DFT results

SrZnPd4 in Cmmm
functional: r2SCAN+SOC
remark: doubtful: the cell and its end members may not have kept one structure
mixing energy relative to SrZn5 and SrPd5 in the P6/mmm structure: -215.3 meV/atom